DFT results

The reaction Hf(NMe2)4 → Hf(NMe2)3* + NMe2* (Hf(NMe2)4 = tetrakis(dimethylamido)hafnium) at a full inhibitor layer of butanal (bound by butanal → C4H7O* + ½ H2; 3.8 per nm²) on clean ruthenium (0001) surface (cell footprint 1.57 nm², gas pressure set to 10 Pa) was studied in transition-state theory on rev-vdW-DF2//r²SCAN+rVV10 (remark: not checked against measurements; the inhibitors move aside, over an unknown barrier; with estimated vibrations), where its log k (base 10, k in s⁻¹) for the surface reaction from the adsorbed state at 250 °C equals -14.3.
Within rev-vdW-DF2, the reaction CHNH* → CNH* + H* on Al-terminated RuAl(100) (remark: not checked against measurements) is found to have a reaction energy E_rxn, non-interacting separate adsorbates of 0.69 eV.
Within HSE06 on r²SCAN geometries, a Ga atom (neighbours O at 1.80, 1.84 and 1.85 Å; nearest metal Zn at 2.76 Å; 1.69 Å from the defect) with the most spin in its sphere at an O vacancy (charge +1; the missing O was bonded to 1 In, 1 Ga and 2 Zn; nearest metals Ga at 1.7 Å, Zn at 2.3 Å, In at 2.4 Å, Zn at 2.5 Å and Zn at 3.3 Å) in a-InGaZnO (In:Ga:Zn = 4:1:1) (remark: not checked against measurements; a learned potential made the glass; it may ionize in a larger cell; this method's Ga and In couplings were 30 to 70% too small in two measured radicals; the isotropic part lacks core polarization; this form is never the stable one in HSE06) is found to have an isotropic component of the ⁶⁹Ga hyperfine coupling tensor of 1318 MHz, a principal hyperfine parameter Aii(⁶⁹Ga), smallest by absolute value of 1260 MHz, a principal value of A(⁶⁹Ga) with the second-largest magnitude of 1261 MHz and a largest-magnitude principal value of the ⁶⁹Ga hyperfine tensor of 1434 MHz.
Al₃Ta [I4/mmm] (D022 structure, in tension along [001], other stresses relaxed) was studied in r2SCAN (remark: past the first instability in r2SCAN), where its true tensile stress at 17.5% strain equals 31.0 GPa, its true tensile stress at 20% strain equals 32.3 GPa, its true tensile stress at 22.5% strain equals 33.1 GPa, its true tensile stress at 25% strain equals 33.3 GPa, its true tensile stress at 27.5% strain equals 33.0 GPa and its true tensile stress at 30% strain equals 32.3 GPa.